Computed values

| Crystal | Symmetry | System | Functional | Remark | E_f [eV] |
|---|---|---|---|---|---|
| Sc6InN7 | C2/m | neutral Sc vacancy (site 3 of 3), 42-atom cell, from the pure elements | PET-MAD-S 1.6 (machine-learned potential) | - | 8.48 |
| cubic Si₄Ge₃C | P4̄3m | neutral Ge antisite on the C site (Ge_C), 32-atom cell, from the pure elements | PET-OMat-S (machine-learned potential) | - | -1.39 |
| GaN | - | neutral vacancy on the N sublattice (V_N), 36-atom cell, Ga-rich | PBE+D3(BJ) | doubtful: it includes the strain energy of another functional's geometry | 2.75 |
| tetragonal LaAlO₃ | I4/mcm | neutral vacancy on the Al sublattice (V_Al), 40-atom cell, from the pure elements | SevenNet-0 (machine-learned potential) | - | 11.18 |
| C14 ZrOs₂ | - | neutral vacancy on the Os sublattice (V_Os) (6-fold site), 36-atom cell, Os-rich | GGA-PBE | - | 2.88 |
| monoclinic HfZr₂TiO₈ | Cm | neutral vacancy on the O sublattice (V_O) (site 7 of 8), 36-atom cell, from the pure elements | SevenNet-0 (machine-learned potential) | - | 5.37 |
| hexagonal Ti₂OSSe | P6̄m2 | neutral vacancy on the S sublattice (V_S) (6-fold site), 30-atom cell, from the pure elements | DFT-LDA | doubtful: it includes the strain energy of another functional's geometry | 4.77 |
| Si3Ge2Sn | P3m1 | neutral Sn interstitial, under +1% of biaxial strain in the (0001) plane (on the ordered crystal's own axes), 24-atom cell, from the pure elements | r²SCAN | doubtful: it includes the strain energy of another functional's geometry | 3.99 |